## F-43m CdS(110) on P63/mmc YCuO2(11-22), fit 2
r²SCAN+rVV10 with HSE06 band edges results
valence offset (film less substrate): -0.226 eV
conduction offset (film less substrate): -2.04 eV

## tetragonal ZnCN2(100) with an orthorhombic AlO2H(100) overlayer
r²SCAN+rVV10 with HSE06 band edges results
valence offset (film less substrate): -1.62 eV
conduction offset (film less substrate): 1.31 eV

## Fm-3m NaI(100) on P213 RuSi(100)
r²SCAN+rVV10 with HSE06 band edges results
valence offset (film less substrate): -1.94 eV
conduction offset (film less substrate): 1.83 eV

## tetragonal AlInAs2(100) [zincblende (110)] with a cubic CuI(110) overlayer
r²SCAN+rVV10 with HSE06 band edges results
valence offset (film less substrate): -0.314 eV
conduction offset (film less substrate): 0.844 eV